Calculated properties

Within r²SCAN, PbTaBrF₆ (space group Cm) is found to have a magnetic moment per atom of 0.00 μB/atom. HgCdAsBr (space group I2₁2₁2₁) was studied in r²SCAN, where its magnetic moment per atom equals 0.00 μB/atom. kesterite Cu2ZnSnSe4 (space group I-4) was studied in r²SCAN, where its magnetic moment per atom equals 0.00 μB/atom. Within r2SCAN+rVV10, Cs3BaSbTe (space group P-6m2) is found to have a magnetic moment per atom of 0.00 μB/atom. Within r²SCAN, CsSbAsF7 (space group Cm) is found to have a magnetic moment per atom of 0.00 μB/atom. LiInCl₄ (space group P2/c) was studied in r2SCAN+rVV10, where its magnetic moment per atom equals 0.00 μB/atom. Within r2SCAN+rVV10, LaHI2 (space group R3m) is found to have a magnetic moment per atom of 0.00 μB/atom. Within r²SCAN, post-perovskite CaSnO₃ is found to have a magnetic moment per atom of 0.00 μB/atom. BaMo₂P₂ (space group I4/mmm) was studied in GGA-PBEsol, where its magnetic moment per atom equals 0.00 μB/atom. NaScCu₂P₂ (space group P-3m1) was studied in r²SCAN, where its magnetic moment per atom equals 0.00 μB/atom. Within r2SCAN+rVV10, SrZnSb₂ (space group P2₁/m) is found to have a magnetic moment per atom of 0.00 μB/atom. AsOCl (space group P2₁) was studied in r²SCAN, where its magnetic moment per atom equals 0.00 μB/atom. Na2BaOsH6 (space group F-43m) was studied in r²SCAN, where its magnetic moment per atom equals 0.00 μB/atom. Within GGA-PBEsol, LuIr₂Be₂ (space group I4/mmm) is found to have a magnetic moment per atom of 0.00 μB/atom. La₂Ge₂Te (space group R-3m) was studied in GGA-PBEsol, where its magnetic moment per atom equals 0.00 μB/atom. PdSeIBr (space group P-1) was studied in r2SCAN+rVV10, where its magnetic moment per atom equals 0.00 μB/atom. SrAg2Ge2 (space group I4/mmm) was studied in r²SCAN, where its magnetic moment per atom equals 0.00 μB/atom. Within r2SCAN+rVV10, LiGaPo₂ (space group I-42d) is found to have a magnetic moment per atom of 0.00 μB/atom. Within r²SCAN, La₂Au₂In (space group P4/mbm) is found to have a magnetic moment per atom of 0.00 μB/atom. Na₂Zn₃As₂Te (space group P6₃mc) was studied in r²SCAN, where its magnetic moment per atom equals 0.00 μB/atom. Within GGA-PBEsol, BaMg₂Cd₂ (space group I4/mmm) is found to have a magnetic moment per atom of 0.00 μB/atom. Li₄SrAs₂ (space group R-3m) was studied in r²SCAN, where its magnetic moment per atom equals 0.00 μB/atom. Within BEEF-vdW, BaMoOsP₂ (space group I-4m2) is found to have a magnetic moment per atom of 0.00 μB/atom. Within GGA-PBEsol, Hf₃SbTe₃ (space group P6₃/m) is found to have a magnetic moment per atom of 0.00 μB/atom.